Calculated properties

Calculations on a substitutional vanadium atom in carbon (Fd-3m) (charge 0, spin 1/2, about D2d symmetry, nucleus: C with 4 C at 1.54 to 1.56 Å, 2.97 Å from the atom with the most spin, mean of 4 alike) with HSE06 yield an isotropic ¹³C hyperfine coupling constant of -1.23 MHz, a ¹³C anisotropic hyperfine parameter b (A∥ = a + 2b) of 0.71 MHz, a spin-up minus spin-down electron count in the atom's Voronoi cell of -0.001 electrons and a site-projected net spin of p character (PAW sphere) of -0.001 electrons.